DFT results

## Rb2TeBr3Cl3 (Fmm2, #42)
DFT (LDA) results
remark: doubtful: the cell and its end members may not have kept one structure
energy of mixing from Rb2TeCl6 and Rb2TeBr6 in the Fm-3m structure: 5.140 meV/atom